compound & case & method & remark & quadrupole coupling C_Q of ¹⁷O [MHz] \\
\hline
amorphous InGaZnO4 of low density (5.53 g/cm³) & O atom (bonded to 4 In; 3.43 Å from the defect) at interstitial H (charge +1; as a hydroxyl; nearest metals Zn at 2.5 Å, In at 2.6 Å, In at 2.6 Å, In at 2.7 Å and Ga at 2.9 Å) & HSE06 on r²SCAN geometries & such values missed their lab check; a learned potential made the glass & 3.57 \\